DFT-r2SCAN predicts that VO2F (space group Cc) has a calculated band-gap energy of 2.08 eV.
DFT-r2SCAN predicts that CsSe<sub>4</sub>Ta<sub>2</sub> (space group P-6m2, #187) has a calculated band-gap energy of 0.05 eV.